a-In–Ga–Zn–O with cation ratio In:Ga:Zn = 3:2:1, interstitial H (charge 0; as H on metal; nearest metals Ga at 1.8 Å, In at 2.0 Å, Zn at 2.4 Å, In at 2.5 Å and Ga at 2.8 Å) by r²SCAN (remark: not checked against measurements; a learned potential made the glass; the structure isn't a minimum in HSE06; this form is never the stable one in HSE06) => PR_spin (fraction of cell, ≈170 atoms) 0.079